Formula  Symmetry  System  Functional  Theoretical VBM–CBM gap [eV]
MoTi$_5$Si$_4$  P4/m  -  DFT (r2SCAN)  0.00
Au$_7$Pd$_5$  -  slab model of the (100) surface, t$_{film}$ ≈ 13 Å, surface ∥ parent {10-12}_hex, Ag replacing the outermost Au  HISS  0.00
(110)-oriented CaSr$_2$BN$_3$ surface  P4/mmm  7.8-Å-thick slab  GW (G0W0@r2SCAN)  2.40
Pd$_4$Co$_2$Fe$_2$As$_3$P  Fmm2  -  hybrid DFT (HSE06)  0.00